Q: What does HSE06 + transition-state theory with a kT/h prefactor give for an O dangling bond (backed by one Si) near the interface of SiO2 on Si0.5Ge0.5(001) strained to Si (5.3 Å into the amorphous SiO2 from interface 1, total charge 0, reaction: O-H + H′2 → O-H′ + HH′) (remark: one path at one site in one model; the reactants have a lower arrangement; this method missed its lab check)?
A: The log10 of the zero-point-corrected forward rate per second (at 125 °C) is -21.8 and the log10 of the zero-point-corrected forward rate per second (at 400 °C) is -7.4.

Task: estimate the r2SCAN ΔSCF on HSE06 geometries result for an Al atom (bonded to 5 O at 1.78 to 2.02 Å; 4.0 Å from the defect's centre; 0.1 Å into the amorphous InGa3Zn2O8 from the interface) at an O vacancy with added S (charge +6; 0.3 Å into the amorphous InGa3Zn2O8 from the interface) in a stack of a-Al2O3-coated a-InGa3Zn2O8 (remark: atoms' shifts narrowly missed their lab check; one small model of the interface; includes a wider rearrangement of the stack; an unsure alignment; atoms move off their sites; the passivant doesn't stay bonded at the defect; the frozen core made Al's shifts 12% off in test molecules).
Answer: core-level Al 2p binding-energy shift (relative to the same atom without the defect) 1.05 eV

Q: What does RPBE on rescaled r2SCAN geometries give for a free-standing (100) slab, 0.74 nm thick, of dinickel silicide (space group Pnma) (18 atomic layers, symmetric Ni termination, as-cut d_12 = 0.63 Å to the subsurface Ni layer, T = 300 K, I ∥ [001]) (remark: not checked against measurements)?
A: The ballistic conductance per width (Fermi level shifted by -0.2 eV) is 4.87 G₀/nm, the ballistic conductance per width (Fermi level shifted by -0.1 eV) is 5.11 G₀/nm, the ballistic conductance per width (Fermi level shifted by +0.1 eV) is 4.80 G₀/nm and the ballistic conductance per width (Fermi level shifted by +0.2 eV) is 4.65 G₀/nm.

Task: estimate the r2SCAN + T-matrix result for substitutional Mg on the C site in 4H-carborundum (space group P6_3mc) (off-center Mg_C at the k site of the 4H polytype, +2 charge state with 2 unpaired electrons) (remark: not checked against measurements; the defect's scattering is probably a little low; a charged defect's resonance can depend on the cell's size; leaves out scattering by the defect's spin or reorientation).
Answer: lowest resonant phonon-scattering frequency (sharp or broad, from the scattering phase shifts) 3.5 THz

Q: What does binary-encounter-Bethe (BEB) theory on G0W0 levels//ωB97X-D3(BJ) give for gaseous SO(OH) (name: hydroxooxosulfur) (remark: not checked against measurements)?
A: The total electron-impact ionization cross section at 70 eV is 6.46 Å², the total electron-impact ionization cross section at 100 eV is 6.53 Å², the total electron-impact ionization cross section at 200 eV is 5.48 Å², the total electron-impact ionization cross section at 500 eV is 3.36 Å² and the total electron-impact ionization cross section at 1000 eV is 2.07 Å².

Task: estimate the PBEsol on HSE06 geometries result for substitutional Fe on the Ga site in β-gallium sesquioxide (space group C2/m) (charge -1, spin 2, on the Ga site with 6 O at a mean 2.00 Å, about Cs symmetry, nucleus: O with 3 Ga at 1.84 to 2.04 Å and 1 Fe at 2.10 Å, 2.1 Å from the atom with the most spin, mean of 3 alike) (remark: the sign means little, as η is near 1).
Answer: quadrupole coupling eQVzz/h of ¹⁷O 2.93 MHz

Q: What does RPBE//rev-vdW-DF2 give for the reaction H2* → 2 H* on I-precovered (6.0 nm⁻²), Al/Sc-terminated Al3Sc(111) (surface cell area 1.16 nm²) (remark: not checked against measurements)?
A: The reaction energy (each species adsorbed separately) is -0.26 eV.

Q: What does hybrid DFT (HSE06) give for a Ge dangling bond (backed by three Ge) near the interface of GeO2 on Ge(001) (1.5 Å into the Ge from interface 2, total charge -1, reaction: Ge-H → bare Ge + H in a nearby bond) (remark: one path at one site in one model; the bonds that change differ from those named; the products have a lower arrangement; not checked against measurements)?
A: The reverse barrier is 0.28 eV.

Q: What does DFT (r2SCAN) give for the 12 Zn atoms in a-InGaZnO (In:Ga:Zn = 1:4:1) (sample 5, generated by quenching, no defect introduced) (remark: not checked against measurements; a learned potential made the glass)?
A: The standard deviation over atoms of the initial-state Zn 1s shift is 0.32 eV, the lowest initial-state Zn 1s binding-energy shift (relative to their mean) is -0.64 eV and the highest initial-state Zn 1s binding-energy shift (relative to their mean) is 0.33 eV.

Task: estimate the RPBE result for near-interface V_O, SiO2 on Si-strained Si0.75Ge0.25(001) (5.7 Å into the amorphous SiO2 from interface 1, total charge 0, reaction: Si-Si + HF → Si-F + H-Si) (remark: one path at one site in one model; not checked against measurements).
Answer: energy of the transition state relative to the neutral site alone and HF in the gas 1.85 eV and energy of the final state relative to the neutral site alone and HF in the gas -1.24 eV

Task: estimate the hybrid DFT (HSE06) result for substitutional S on the O site paired with substitutional Mg on the Hf site in monoclinic hafnium(IV) oxide (space group P2_1/c) (charge +1, spin 1/2, on the O site with 3 Hf at a mean 2.08 Å, about C1 symmetry, nucleus: O with 3 Hf at 2.10 to 2.18 Å and 1 Mg at 2.13 Å, 2.92 Å from the atom with the most spin) (remark: this charge is never the stable one).
Answer: principal ¹⁷O hyperfine value (smallest in size) -4.61 MHz, principal ¹⁷O hyperfine value (middle in size) -4.72 MHz, principal ¹⁷O hyperfine value (largest in size) -13.7 MHz and core-polarization part of the isotropic ¹⁷O hyperfine coupling 2.23 MHz

Q: What does rev-vdW-DF2 give for the reaction Al(dmap)I2* → Al(dmap)I* + I* on Al/Cu-terminated η2-CuAl(001) (axes b < c < a) (dmap: 1-dimethylamino-2-propoxide)?
A: The Al-I distance in the transition state (breaking bond) is 3.54 Å, the magnitude of the transition state's imaginary frequency (rigid slab) is 89 cm-1, the net Bader charge on the adsorbate in the transition state is -1.48 e and the zero-point correction to the forward barrier is -0.02 eV.

Task: estimate the hybrid DFT (HSE06) result for S on Ge's site next to interstitial O in diamond-cubic Ge (space group Fd-3m) (in its lowest form at each charge).
Answer: relaxation volume (charge +1, Fermi level at the valence band top) 17.9 Å³, relaxation volume (charge +1, Fermi level at the conduction band bottom) 26.1 Å³, slope of the formation energy with tensile biaxial strain in the (001) plane (charge +1, Fermi level at the valence band top, minimum over orientations) -117 meV/%, slope of the formation energy with tensile biaxial strain in the (001) plane (charge +1, Fermi level at the valence band top, maximum over orientations) -99 meV/%, slope of the formation energy with tensile strain under uniaxial stress along [110] (charge +1, Fermi level at the valence band top, minimum over orientations) -135 meV/% and slope of the formation energy with tensile strain under uniaxial stress along [110] (charge +1, Fermi level at the valence band top, maximum over orientations) 21 meV/%

Task: estimate the r2SCAN ΔSCF on r2SCAN+rVV10 geometries result for a C atom (in CH3; bonded to 3 H, and to Si of the surface; one of 2 alike) of reacted AlMe2(OiPr) (split into Al (on N), 2 × CH3 (on Si) and C3H7O (on Si)) on clean β-Si3N4(0001) surface (coverage = 0.67/nm2) (remark: not checked against measurements; the surface is metastable, as it has a lower form; other products may be lower).
Answer: core-level C 1s binding-energy shift (relative to C bonded to 3 H and Al in gaseous AlMe2(OiPr)) -0.08 eV, initial-state part of the C 1s shift (relative to C bonded to 3 H and Al in gaseous AlMe2(OiPr)) 1.19 eV and final-state (screening) part of the C 1s shift (relative to C bonded to 3 H and Al in gaseous AlMe2(OiPr)) -1.27 eV

Q: What does DFT (PBEsol) give for V on In's site in wurtzite InN (space group P63mc) (charge +2) (remark: from a small supercell, whose images affect the defect strongly; the host's gap nearly or wholly closes in this functional)?
A: The on-site force constant of V (softest direction) is 28.3 eV/Å², the on-site force constant of V (intermediate direction) is 28.5 eV/Å² and the on-site force constant of V (stiffest direction) is 28.5 eV/Å².

Task: estimate the transition-state theory on r2SCAN+rVV10 result for the reaction SiH4(g) + Cl* → SiH3* + HCl(g) (exchange with a surface group; the two bonds swap partners) at a surface Sn atom next to Ge on Cl-passivated Ge(001)-(2×1) (2.56 nm² surface cell) (remark: not checked against measurements).
Answer: log10 of the rate of crossing the barrier in s⁻¹ (from the gas at 1 Torr, per free site, 300 °C) -9.5, log10 of the rate of crossing the barrier in s⁻¹ (from the gas at 1 Torr, per free site, 400 °C) -7.6 and log10 of the rate of crossing the barrier in s⁻¹ (from the gas at 1 Torr, per free site, 500 °C) -6.1

Task: estimate the r2SCAN+rVV10//rev-vdW-DF2 result for the splitting of Si3H8* into SiH3SiH2* and SiH3* on the silicon-terminated (111) face of CoSi2 already carrying 9.0 adsorbed chlorine atoms per square nanometer (surface cell area 1.12 nm²) (remark: not checked against measurements; the surface itself rearranges; the layer rearranges into a higher form than its reference, and a lower one may exist; an adsorbed state may be short-lived; may include a further rebuilding of the surface).
Answer: reaction energy (each species adsorbed separately) 0.61 eV

Task: estimate the transition-state theory on r2SCAN+rVV10 result for the reaction In-O + NH3 → In-NH2 + H-O of one molecule with one In-O bond in InGaZnO4 with an amorphous structure (one reaction site selected for a low transition state, bond length 2.12 Å, 6 O on the attacked In, 1 Zn and 2 In on the leaving O, angles to that bond at O of 116° and 138°) (remark: not checked against measurements; a learned potential made the glass; other bonds change too; includes the molecule's move from another atom, where it may react more easily; no tunnelling or back reaction).
Answer: log10 of the prefactor in s⁻¹ (including the zero-point term, 25 °C) 14.6, log10 of the prefactor in s⁻¹ (including the zero-point term, 400 °C) 13.7 and log10 of the prefactor in s⁻¹ (including the zero-point term, 900 °C) 13.5

Task: estimate the ωB97M-V/SMD//B3LYP-D4 result for the aqueous SiF3-OPO(OH)2 + H3PO4 reaction (Si–O cleavage, cluster model of phosphosilicate glass) (3 additional explicit water molecules, 1 M etchant, associative mechanism) (remark: this method missed its lab check).
Answer: Gibbs energy of the reactant complex relative to the separated reactants (25 °C) -3.1 kJ/mol, Gibbs energy of the first transition state relative to the separated reactants (Si-O forms, 25 °C) 2.4 kJ/mol, Gibbs energy of the intermediate relative to the separated reactants (adduct, 25 °C) -26.1 kJ/mol, Gibbs energy of the second transition state relative to the separated reactants (Si-O breaks and 2 H transfers, 25 °C) 4.2 kJ/mol and Gibbs energy of the product complex relative to the separated reactants (25 °C) -23.6 kJ/mol

Q: What does ωB97M(2) with measured sublimation enthalpies give for the reaction Ru(CH2CHCHCH2)(PhEt)(g) + 9 H2(g) → Ru(s) + 7/2 C2H4(g) + 5 CH4(g) (PhEt: ethylbenzene) (remark: the same calculation in ωB97M-V missed its lab check)?
A: The reaction enthalpy at 298 K is -3.80 eV.

Task: estimate the LAK ΔSCF on r2SCAN geometries result for an O atom (of a hydroxyl; neighbours Zn at 1.97 Å (which has 5 O), Zn at 2.00 Å (4 O), Zn at 2.02 Å (4 O); H at 1.000 Å; 1.0 Å from the defect) at interstitial H (charge -1; as a hydroxyl; nearest metals Zn at 2.2 Å, Zn at 2.4 Å, Zn at 2.5 Å, Zn at 2.5 Å and Zn at 2.6 Å) in indium zinc oxide (amorphous, 1 In per 3 Zn) (remark: a learned potential made the glass; it may ionize in a larger cell; metals trap two of the electrons, and in HSE06 such forms are almost never as stable as charge +1; without the cell's charged background, about 0.2 eV higher per unit of positive charge).
Answer: core-level O 1s binding-energy shift (relative to its element's mean in the defect-free film) 1.15 eV

Task: estimate the DFT (r2SCAN) result for zirconium(III) nitride (space group Fm-3m) (constant hydrostatic P = −2 GPa, tension ∥ [100], other σ_ij relaxed, σ and ε referenced to the state under P alone) (remark: past the first instability in r2SCAN).
Answer: distance between the Zr-N neighbours that the load stretches most (at 10% tensile strain) 2.529 Å, distance between the Zr-N neighbours that the load stretches most (at 12.5% tensile strain) 2.586 Å and distance between the Zr-N neighbours that the load stretches most (at 15% tensile strain) 2.644 Å

Task: estimate the ωB97M-V//r2SCAN+rVV10 result for trisilylamine adsorbate on a bare GaAs(110) surface (molecular adsorbate, areal density 0.74 nm⁻²) (remark: the same calculation in r2SCAN+rVV10 missed its lab check).
Answer: adsorption energy (negative if bound) -0.86 eV

Q: What does optB88-vdW on rev-vdW-DF2 geometries give for an ordered monolayer of the alkyne C12H5F17 (R-C≡CH → RCC* + ½ H2, R = 1H,1H,2H,2H-perfluorodecyl) on adsorbate-free Ta(110) surface (3.72 molecules/nm², 2 per cell) (remark: not checked against measurements; noisy by about 0.05 eV)?
A: The work function of the uncoated surface is 4.99 eV.